Task: estimate the HSE06 hybrid DFT result for Mo2ZnLi2N4 (#166).
Answer: calculated smallest valence-to-conduction band separation at the same k-point 2.40 eV

Q: What does HSE06 hybrid DFT give for AlTlO2 (#122)?
A: The calculated smallest valence-to-conduction band separation at the same k-point is 3.71 eV, the density is 7.15 g/cm³ and the E_hull (compound itself excluded from the hull) is 15 meV per atom.

Task: estimate the HSE06 hybrid DFT result for MnLiSb (#216).
Answer: calculated smallest valence-to-conduction band separation at the same k-point 1.49 eV

Q: What does HSE06 hybrid DFT give for Ta2ScO2N3 (#63)?
A: The calculated smallest valence-to-conduction band separation at the same k-point is 2.62 eV.